DFT results

formula, symmetry, functional, mean electron effective mass [electron masses]
KRb3Al4As4O2, P1, DFT-PBEsol, 0.21
BaMgO2, P4/nmm, DFT-r2SCAN, 0.52
SrSc2S3O, Cmc21, DFT-PBEsol, 0.57
ordered Mg0.2Cd0.8S0.4Te0.6, R3m, DFT-r2SCAN, 0.13